Calculated properties

## MgPd3Al6 (space group P21/m)
r²SCAN results
CIELAB lightness L*: 80
redness (a*): 1
colour coordinate b*: 1
CIELAB chroma: 1

## AuZr3Hf3Sb2 (space group No. 189)
r²SCAN results
bulk resistivity times mean free path along the axis where the product is largest: 83.6 ×10⁻¹⁶ Ω m²

## C4H2N2O2STl2 (space group No. 14)
r2SCAN+rVV10 results
number of electrons in occupied 3p states per S atom: 4.3
S 3p-band center vs. VBM (occupied states): -2.11 eV

## C6H4BF3N2Se (space group No. 2)
r2SCAN+rVV10 results
avg. Bader charge (C): 0.18 e
avg. Bader charge (H): 0.10 e
avg. Bader charge (B): 2.48 e
avg. Bader charge (N): -1.29 e
avg. Bader charge (Se): 1.20 e
avg. Bader charge (F): -0.86 e